{"formula": "Pd2AuGa2", "sg": "P4/mbm", "case": "(100) surface, 3.6 Å film", "xc": "DFT-PBEsol", "work function [eV]": 4.49}
{"formula": "VMo2 (110)", "sg": "No. 63", "case": "12.0 Å slab", "xc": "DFT (LDA)", "work function [eV]": 4.03}
{"formula": "MoMnFeAl", "sg": "F-43m", "case": "(110) surface, 4.1 Å film", "xc": "DFT-PBEsol", "work function [eV]": 4.87}
{"formula": "Y5CuGa4", "sg": "P4/mmm", "case": "(101) surface, 13.7 Å film", "xc": "SG4", "work function [eV]": 3.47}
{"formula": "CaPtSn", "sg": "P-62m", "case": "(10-10) surface, 6.4 Å film", "xc": "r²SCAN+SOC", "work function [eV]": 2.76}
{"formula": "La3In2Ga2 (010)", "sg": "No. 12", "case": "10.4 Å slab", "xc": "HISS", "work function [eV]": 3.10}
{"formula": "ZrTe2 (110)", "sg": "No. 12", "case": "10.7 Å slab", "xc": "optB88-vdW", "work function [eV]": 4.60}
{"formula": "Cu3Si (111)", "sg": "No. 221", "case": "10.4 Å slab", "xc": "HSE03", "work function [eV]": 4.78}
{"formula": "LaN2", "sg": "Fm-3m", "case": "(110) surface, 4.1 Å film", "xc": "DFT-PBEsol", "remark": "doubtful: the cells may differ in a second way, such as a distortion that only some of them made, so their differences needn't come from the stated change", "work function [eV]": 3.11}
{"formula": "Ti2Fe3Pt4 (001)", "sg": "No. 12", "case": "7.7 Å slab", "xc": "DFT-PBEsol", "work function [eV]": 4.44}
{"formula": "Hf3C2 (11-20)", "sg": "No. 166", "case": "8.2 Å slab", "xc": "HISS", "work function [eV]": 3.23}
{"formula": "MgRu2Sn2 (100)", "sg": "No. 127", "case": "3.7 Å slab", "xc": "DFT-PBEsol", "work function [eV]": 4.41}
{"formula": "Mg3La", "case": "slab cut parallel to the (0001) plane, ~8 Å thick, outermost La replaced by Cd", "xc": "DFT (r2SCAN)", "work function [eV]": 3.44}
{"formula": "LaRhGe", "sg": "P63/mmc", "case": "(11-20) surface, 6.4 Å film", "xc": "DFT (r2SCAN)", "work function [eV]": 3.40}
{"formula": "W5Ag2 (110)", "sg": "No. 12", "case": "13.1 Å slab", "xc": "hybrid DFT (HSE06)", "work function [eV]": 4.56}
{"formula": "Pt2AuSn6 (10-10)", "sg": "No. 162", "case": "5.8 Å slab", "xc": "DFT (LDA)", "work function [eV]": 4.51}
{"formula": "Sc4GaC2Bi (11-20)", "sg": "No. 187", "case": "8.4 Å slab", "xc": "BEEF-vdW", "work function [eV]": 3.18}
{"formula": "Ca3Pd2In3Ge (10-10)", "sg": "No. 189", "case": "13.1 Å slab", "xc": "DFT-PBEsol", "work function [eV]": 3.16}
{"formula": "Sr2RhCuO6", "case": "slab cut parallel to the (100) plane, ~10 Å thick, outermost O replaced by C", "xc": "DFT-PBEsol", "work function [eV]": 5.02}
{"formula": "Ta3B2", "case": "slab cut parallel to the (101) plane, ~9 Å thick, outermost Ta replaced by Nb", "xc": "DFT-PBEsol", "work function [eV]": 3.92}
{"formula": "Sc3AuAl2 (110)", "sg": "No. 123", "case": "9.6 Å slab", "xc": "hybrid DFT (HSE06)", "work function [eV]": 3.79}
{"formula": "RuRh2Pd (110)", "sg": "No. 123", "case": "3.8 Å slab", "xc": "r²SCAN+SOC", "work function [eV]": 5.04}
{"formula": "Pd8CuIn2 (100)", "sg": "No. 12", "case": "6.7 Å slab", "xc": "r²SCAN+SOC", "work function [eV]": 4.44}
{"formula": "NbWB (100)", "sg": "No. 63", "case": "6.5 Å slab", "xc": "hybrid DFT (HSE06)", "work function [eV]": 4.17}